{"compound": "NbAs (niobium monoarsenide)", "space_group": "I41md", "method": "PBEsol + non-self-consistent spin-orbit coupling on rescaled r2SCAN geometries", "remark": "not checked against measurements", "ballistic conductance per cross-sectional area of the bulk crystal for [110] transport at 300 K [×10¹⁵ S/m²]": 0.0523}
{"compound": "Cu (copper)", "space_group": "Fm-3m", "method": "r2SCAN meta-GGA", "remark": "not checked against measurements", "ballistic conductance per cross-sectional area of the bulk crystal for [100] transport at 300 K [×10¹⁵ S/m²]": 1.11}
{"compound": "Ta (elemental tantalum)", "space_group": "Im-3m", "method": "PBEsol on rescaled r2SCAN geometries", "remark": "not checked against measurements", "ballistic conductance per cross-sectional area of the bulk crystal for [110] transport at 300 K [×10¹⁵ S/m²]": 1.79}
{"compound": "Mo (molybdenum)", "space_group": "Im-3m", "method": "RPBE on rescaled r2SCAN geometries", "remark": "not checked against measurements", "ballistic conductance per cross-sectional area of the bulk crystal for [100] transport at 300 K [×10¹⁵ S/m²]": 1.25}
{"compound": "Co (cobalt metal)", "space_group": "P63/mmc", "method": "r2SCAN on rescaled PBEsol geometries", "remark": "not checked against measurements", "ballistic conductance per cross-sectional area of the bulk crystal for [10-10] transport at 300 K [×10¹⁵ S/m²]": 1.03}
{"compound": "RhAl (rhodium aluminide)", "space_group": "Pm-3m", "method": "PBEsol + non-self-consistent spin-orbit coupling on rescaled r2SCAN geometries", "remark": "not checked against measurements", "ballistic conductance per cross-sectional area of the bulk crystal for [100] transport at 300 K [×10¹⁵ S/m²]": 0.478}
{"compound": "CoSi (cobalt monosilicide)", "space_group": "P213", "method": "RPBE on rescaled r2SCAN geometries", "remark": "not checked against measurements", "ballistic conductance per cross-sectional area of the bulk crystal for [10-1] transport at 300 K [×10¹⁵ S/m²]": 0.0755}
{"compound": "Ru (elemental ruthenium)", "space_group": "P63/mmc", "method": "RPBE on rescaled r2SCAN geometries", "remark": "not checked against measurements", "ballistic conductance per cross-sectional area of the bulk crystal for [0001] transport at 300 K [×10¹⁵ S/m²]": 1.65}
{"compound": "TiAl (titanium monoaluminide)", "space_group": "P4/mmm", "system": "orientations given relative to the four-atom cell axes", "method": "PBEsol on rescaled r2SCAN geometries", "remark": "not checked against measurements", "ballistic conductance per cross-sectional area of the bulk crystal for [100] transport at 300 K [×10¹⁵ S/m²]": 0.895}
{"compound": "AlMo3", "space_group": "Pm-3n", "method": "PBEsol on rescaled r2SCAN geometries", "remark": "not checked against measurements", "ballistic conductance per cross-sectional area of the bulk crystal for [111] transport at 300 K [×10¹⁵ S/m²]": 0.497}
{"compound": "NbP (niobium monophosphide)", "space_group": "I41md", "method": "RPBE on rescaled r2SCAN geometries", "remark": "not checked against measurements", "ballistic conductance per cross-sectional area of the bulk crystal for [110] transport at 300 K [×10¹⁵ S/m²]": 0.0684}
{"compound": "W", "space_group": "Im-3m", "method": "PBEsol on rescaled r2SCAN geometries", "remark": "not checked against measurements", "ballistic conductance per cross-sectional area of the bulk crystal for [1-21] transport at 300 K [×10¹⁵ S/m²]": 0.944}
{"compound": "Au (gold)", "space_group": "Fm-3m", "method": "PBEsol on rescaled r2SCAN geometries", "remark": "not checked against measurements", "ballistic conductance per cross-sectional area of the bulk crystal for [100] transport at 300 K [×10¹⁵ S/m²]": 0.883}
{"compound": "WC (tungsten monocarbide)", "space_group": "P-6m2", "method": "PBEsol + non-self-consistent spin-orbit coupling on rescaled r2SCAN geometries", "remark": "not checked against measurements", "ballistic conductance per cross-sectional area of the bulk crystal for [10-10] transport at 300 K [×10¹⁵ S/m²]": 0.298}
{"compound": "Ir (iridium)", "space_group": "Fm-3m", "method": "r2SCAN meta-GGA", "remark": "not checked against measurements", "ballistic conductance per cross-sectional area of the bulk crystal for [111] transport at 300 K [×10¹⁵ S/m²]": 1.89}